DFT results

Compound; Space group; System; Method; Remark; Result; experimental value
tetragonal RbMg₂AsSe; I-4m2, tetragonal; Rbᵢ⁰ center, 25-atom supercell, -1% in-plane biaxial strain, (001)-oriented in the ordered crystal's frame; DFT (PBEsol); -; maximum change in position of a host atom 1.432 angstrom; -
MnFeCoNi; Pmm2; (110) surface, 4.0 Å film; DFT (PBEsol); -; work function φ 4.6 eV; -
orthorhombic Ni₄GeSi; Pmn2₁, orthorhombic; (100) surface plane, 3.7 Å thick; r2SCAN+SOC; -; density of states N(E) averaged over approximately E_F ± 0.2 eV 0.961 states/eV per atom; -
hexagonal MoNbTe₄; P-6m2, hexagonal; molybdenum-site vanadium, substitution level 1/4; PET-MAD-S 1.6 (machine-learned potential); doubtful: it includes the strain energy of another functional's geometry; substitutional energy -0.2 eV; -
rhombohedral MgSnAs₂; R3m, rhombohedral; (11-20) surface plane, 6.5 Å thick; vdW-DF-cx; doubtful: it includes the strain energy of another functional's geometry; surface energy γ 0.7 J m⁻²; -
beta-Sn; I4₁/amd, tetragonal; (110) surface plane, 10.3 Å thick; DFT (PBEsol); -; surface energy γ 0.7 J m⁻²; Sn (I41/amd): mean surface energy = 0.685 J/m² (at the melting point)
trigonal HfB₂; P-3m1, trigonal; V_Hf⁰ center, simulation box of 54 atoms; DFT (PBEsol); -; density of states N(E) averaged over approximately E_F ± 0.4 eV 0.120 states/eV per atom; -
AlGa₅Se₆; -; two-dimensional (2D) nanosheet; DFT (PBE); doubtful; EA 3.8 eV; -
tetragonal InGaAl₂P₄; P-42m, tetragonal; Liᵢ⁰ center, vs. pure elements, 32 atoms/cell; DFT (PBEsol); doubtful: it includes the strain energy of another functional's geometry; formation energy E_f 0.3 eV; -
rhombohedral PtCoOSe; R3m, rhombohedral; (11-20) surface plane, 9.4 Å thick; revPBE; doubtful: it includes the strain energy of another functional's geometry; surface energy γ 0.3 J m⁻²; -
tetragonal KCdSb; P4/nmm, tetragonal; -; DFT (r2SCAN); -; E_form -0.5 eV atom⁻¹; -
tetragonal BSbO₄; I4₁/amd, tetragonal; -; HSE06@PBE; -; computed bandgap 3.6 eV; -
orthorhombic In₂SeS; Pmn2₁, orthorhombic; -; optB86b-vdW; -; computed bandgap 0.6 eV; -
alpha-Sr2VO4; I4/mmm; -; r2SCAN+rVV10; -; "density of states N(E) averaged over approximately E_F ± 0.4 eV 0.266 states/eV per atom; DOS spin polarization near E_F 94.72 %; maximum local spin moment 0.793 μB"; -
orthorhombic SrGa₂In₂; Imm2, orthorhombic; (010) surface plane, 7.3 Å thick; PET-OMat-S (machine-learned potential); -; surface energy γ 0.5 J m⁻²; -
rhombohedral MgIn₂Se₄; R-3m, rhombohedral; two-dimensional (2D) nanosheet, thickness of 2 layers; DFT (LDA); -; ionisation energy 5.5 eV; -